tetragonal As2 Sn1 Zn1 (P-4m2) | DFT (LDA) (remark: doubtful: it includes the strain energy of another functional's geometry) | energy relative to the I-42d structure 4.25 meV/atom
CuInSe2 (P-4m2) | DFT-PBEsol | energy relative to the I-42d structure 3.40 meV/atom
1T-GeS2 (P-3m1) | r²SCAN+D3(BJ) | energy relative to the I-42d structure 117.8 meV/atom
tetragonal Al1 Cu1 Se2 (P42/m) | DFT (LDA) | energy relative to the I-42d structure 177.1 meV/atom